{"compound": "a 4-atom Rh cluster on bare β-Mo2N(001)", "system": "unreacted with the surface", "method": "PBEsol", "remark": "the same calculation in r2SCAN+rVV10 missed its lab check", "energy of the heaped or upright form less the flat-lying form [eV]": 1.08}
{"compound": "C", "space_group": "Fd-3m", "system": "intrinsic stacking fault on (111), with 2×10²⁰ free electrons per cm³", "method": "LDA on r²SCAN geometries", "remark": "not checked against measurements", "fault energy per unit area [mJ/m²]": 278}
{"compound": "gas-phase dissociative electron attachment e⁻ + Hf(vinyl)4 → Hf(vinyl)3⁻ + C2H3", "method": "r²SCAN-D4//ωB97X-D3(BJ)", "remark": "not checked against measurements", "thermochemical threshold at 0 K [eV]": 3.09}
{"compound": "a free-standing (001) film of 4 cation layers cut from monoclinic (P21/c) HfO2", "system": "bare", "method": "LDA on r²SCAN+rVV10 geometries", "remark": "not checked against measurements", "surface energy (mean of both faces) [J m⁻²]": 1.96, "ΔE vs. bulk monoclinic (P21/c) [meV per cation]": 808.1, "absolute vacuum-level difference between the two surfaces [eV]": 0.00}
{"compound": "WO₂⁺ formation from gas-phase WO₂S (e⁻ + WO₂S → WO₂⁺ + S + 2e⁻)", "method": "B2GP-PLYP-D3(BJ)//ωB97X-D3(BJ)", "remark": "not checked against measurements", "thermochemical threshold at 0 K [eV]": 13.24}
{"compound": "hexagonal AlN", "space_group": "P6₃mc", "system": "wurtzite structure, in hydrostatic tension", "method": "RPBE", "remark": "not checked against measurements; the crystal gives way abruptly", "ideal hydrostatic tensile strength (first maximum of the true stress) [GPa]": 32.0, "mean linear engineering strain corresponding to the ideal strength [%]": 13}
{"compound": "cubic RuAl", "space_group": "Pm3̄m", "system": "Sb_Al", "method": "r2SCAN", "remark": "not checked against measurements", "formation energy above that of the most favorable Sb site, at the Ru-rich extreme where the formation energy of a native defect falls to zero [eV]": 0.00, "formation energy above that of the most favorable Sb site, at the Al-rich extreme where the formation energy of a native defect falls to zero [eV]": 0.00, "formation energy relative to the most stable Sb site, at the midpoint of the chemical potential range [eV]": 0.00}
{"compound": "amorphous oxide with a metal composition of In:Ga:Zn = 2:1:1", "system": "In atom (bonded to 6 O; 3.88 Å from the defect) at an O vacancy holding one H (charge -1; as H on metal; the missing O was bonded to 3 In and 1 Zn; nearest metals Zn at 1.8 Å, In at 2.2 Å, In at 2.7 Å, In at 2.8 Å and In at 3.4 Å)", "method": "HSE06 on r²SCAN geometries", "remark": "such values missed their lab check, which had only other elements; a learned potential made the glass; it may ionize in a larger cell; metals trap two of the electrons, and in HSE06 such forms are almost never as stable as charge +1", "C_Q (e²qQ/h) of ¹¹⁵In [MHz]": -251}